DFT results

When a neutral Al-on-Ag antisite (5-fold site) in BaAg2Al2 in P4/nmm (30-atom cell, from the pure elements) is calculated with DFT (PBEsol) (remark: doubtful), the formation energy E_f is -0.22 eV.

When neutral antisite indium on the zinc sublattice (In_Zn) (site 2 of 3) in La2Pt3Zn4In in P-4m2 (vs. pure elements, 30 atoms/cell) is calculated with HSE06 hybrid DFT (remark: doubtful: it includes the strain energy of another functional's geometry), the formation energy E_f is 0.11 eV.

We ran r2SCAN+rVV10 on neutral antisite sulfur on the lead sublattice (S_Pb) in PbN2S2 in P2_12_12_1 (vs. pure elements, 40 atoms/cell) and found that its formation energy E_f is 2.60 eV.

When a neutral zirconium vacancy (V_Zr) (site 2 of 2) in ordered Hf0.6Zr0.4S1.8Se0.2 in P3m1 (vs. pure elements, 45 atoms/cell) is calculated with r2SCAN+rVV10 (remark: doubtful: it includes the strain energy of another functional's geometry), the formation energy E_f is 7.81 eV.

We ran r2SCAN meta-GGA on neutral antisite boron on the arsenic sublattice (B_As) in GaBPAs in R3m ((0001) biaxial strain ε = -1.2% (indexed on the ordered crystal's axes), 28 atoms per cell, elemental reference states) (remark: doubtful: it includes the strain energy of another functional's geometry) and found that its formation energy E_f is 2.69 eV.

We ran HSE06 hybrid DFT on a neutral silver self-interstitial (Ag_i) in Sc3Ag4Ge2 in P31m (vs. pure elements, 27 atoms/cell) (remark: doubtful: it includes the strain energy of another functional's geometry) and found that its formation energy E_f is 2.79 eV.

When a neutral Ga vacancy in Sc4RuCu2Ga in R-3m (32-atom cell, from the pure elements) is calculated with r2SCAN+SOC, the formation energy E_f is 2.17 eV.

We ran rev-vdW-DF2 on a neutral gold vacancy (V_Au) (4-fold site) in Sr2Au3Zn4Sn in P-4m2 (vs. pure elements, 30 atoms/cell) (remark: doubtful: it includes the strain energy of another functional's geometry) and found that its formation energy E_f is 1.04 eV.

When a neutral Ge vacancy in Mo2Ru3Si3Ge2 in P2/m (30-atom cell, from the pure elements) is calculated with DFT-LDA (remark: doubtful: it includes the strain energy of another functional's geometry), the formation energy E_f is 1.58 eV.

When a neutral fluorine vacancy (V_F) (site 5 of 6) in BaBi2F12 in P-1 (vs. pure elements, 30 atoms/cell) is calculated with HSE06+D3(BJ) (remark: doubtful: it includes the strain energy of another functional's geometry), the formation energy E_f is 2.19 eV.

When a neutral Sb-on-Ag antisite in Fr3K2AgSb2 in R-3m (32-atom cell, from the pure elements) is calculated with DFT (PBEsol) (remark: doubtful), the formation energy E_f is 0.87 eV.

We ran r2SCAN meta-GGA on a neutral O vacancy (6-fold site) in Ba6HfO8 in Fm-3m (30-atom cell, from the pure elements) and found that its formation energy E_f is 6.85 eV.

When a neutral Ba vacancy in Ba2LaZrO6 in C2/m (30-atom cell, from the pure elements) is calculated with r2SCAN+SOC (remark: doubtful: it includes the strain energy of another functional's geometry), the formation energy E_f is 7.52 eV.

When neutral antisite hafnium on the iridium sublattice (Hf_Ir) in HfZrMoIr in F-43m (vs. pure elements, 32 atoms/cell) is calculated with optB88-vdW (remark: doubtful: it includes the strain energy of another functional's geometry), the formation energy E_f is 2.30 eV.

We ran WC on a neutral hydrogen interstitial defect (H_i) in Cs3SO4F in P-43m (vs. pure elements, 36 atoms/cell) (remark: doubtful: it includes the strain energy of another functional's geometry) and found that its formation energy E_f is 2.29 eV.

We ran DFT (PBEsol) on a neutral Zn vacancy (next to 4 Al and 8 Zn) in Zn3Al in P4/mmm (32-atom cell, Al-rich) (remark: doubtful) and found that its formation energy E_f is 0.42 eV.

When a neutral iron vacancy (V_Fe) (next to 11 Fe and 3 Sn) in Fe5Sn in P-3m1 (in the tin-rich limit, using a cell of 36 atoms) is calculated with HSE06 hybrid DFT (remark: doubtful: it includes the strain energy of another functional's geometry), the formation energy E_f is 0.81 eV.

We ran r2SCAN meta-GGA on a neutral N interstitial in Ti2V2C3N in R-3m (32-atom cell, from the pure elements) and found that its formation energy E_f is 3.81 eV.

When a neutral Ga vacancy (site 2 of 3) in Ga3AlNAs3 in Pm (32-atom cell, from the pure elements) is calculated with vdW-DF2, the formation energy E_f is 1.80 eV.

When a neutral Bi-on-Sb antisite (next to 3 Se and 3 Te) in Bi4Sb2Se3Te6 in P3m1 (60-atom cell, from the pure elements) is calculated with SCAN+rVV10 (remark: doubtful: it includes the strain energy of another functional's geometry), the formation energy E_f is -0.18 eV.

We ran DFT (PBEsol) on a neutral O vacancy (5-fold site) in Ba2CuZnO4 in P4/mmm (32-atom cell, from the pure elements) and found that its formation energy E_f is 3.48 eV.

We ran DFT-LDA on a neutral Zn-on-V antisite (7-fold site) in ZnV2O6 in Amm2 (36-atom cell, from the pure elements) (remark: doubtful: it includes the strain energy of another functional's geometry) and found that its formation energy E_f is 10.60 eV.

When a neutral K-on-Rb antisite defect in NbKRb₂O₄ in No. 121 (40-atom supercell, elemental reference states) is calculated with DFT (PBEsol), the formation energy E_f is -0.11 eV.

When a neutral F interstitial in BaCaTa2O6 in P4/mmm (30-atom cell, from the pure elements) is calculated with DFT (PBEsol), the formation energy E_f is -1.99 eV.